First-principles data

formula	space group	system	method	remark	result
Ge₃La₂LiNi₄(104) surface	P4̄m2	-	the study of adsorption in HSE06 (starting from r2SCAN's structures)	on one of two sides that nearly tie	hydrogen adsorption energy calculated with the HSE06 hybrid functional -0.95 eV; adsorption energy E_ads of CO calculated with the HSE06 hybrid functional -2.048 eV; ΔE_ads(H) − ΔE_ads(CO) (HSE06) 1.09 eV
OZr₂(110) surface	Pbcn	-	the study of adsorption in HSE06 (starting from r2SCAN's structures)	-	hydrogen adsorption energy calculated with the HSE06 hybrid functional -0.86 eV
LaNb8O14	Pbam	(110) surface	the study of adsorption in HSE06 (starting from r2SCAN's structures)	-	hydrogen adsorption energy calculated with the HSE06 hybrid functional -0.99 eV
Ge₃SbTe₅Tl(112̄0) surface	R3m	-	the study of adsorption in HSE06 (starting from r2SCAN+rVV10's structures)	at this coverage	hydrogen adsorption energy calculated with the HSE06 hybrid functional 0.53 eV
sulvanite Cu₃TaTe₄(100) surface	-	-	the study of adsorption in HSE06 (starting from r2SCAN's structures)	at this coverage	hydrogen adsorption energy calculated with the HSE06 hybrid functional 0.93 eV
K₃O₄Zn₂(100) surface	C2/c	-	the study of adsorption in HSE06 (starting from r2SCAN's structures)	-	hydrogen adsorption energy calculated with the HSE06 hybrid functional -2.52 eV
Cr5SiB2	I4/mcm	(001) surface	the study of adsorption in HSE06 (starting from r2SCAN's structures)	-	hydrogen adsorption energy calculated with the HSE06 hybrid functional -0.40 eV; nitrogen adsorption energy calculated with the HSE06 hybrid functional -1.78 eV; hydrogen adsorption energy minus nitrogen adsorption energy with the HSE06 hybrid functional 1.38 eV
ScRh3Sb	I4mm	(001) surface	the study of adsorption in HSE06 (starting from r2SCAN's structures)	-	hydrogen adsorption energy calculated with the HSE06 hybrid functional -0.99 eV
BiDyRh(112̄1) surface	P6̄2m	-	the study of adsorption in HSE06 (starting from r2SCAN's structures)	-	hydrogen adsorption energy calculated with the HSE06 hybrid functional -0.63 eV
Al₂Ta(013) surface	Pnma	-	the study of adsorption in HSE06 (starting from r2SCAN's structures)	-	hydrogen adsorption energy calculated with the HSE06 hybrid functional -0.817 eV
zinc blende AlAs(110) surface	-	-	the study of adsorption in HSE06 (starting from r2SCAN's structures)	-	hydrogen adsorption energy calculated with the HSE06 hybrid functional 0.73 eV
Rh3CuZn4	I4/mmm	(100) surface	the study of adsorption in HSE06 (starting from r2SCAN's structures)	-	hydrogen adsorption energy calculated with the HSE06 hybrid functional -0.59 eV; adsorption energy E_ads of CH₃ calculated with the HSE06 hybrid functional 0.97 eV; ΔE_ads(H) − ΔE_ads(CH₃) (HSE06) -1.57 eV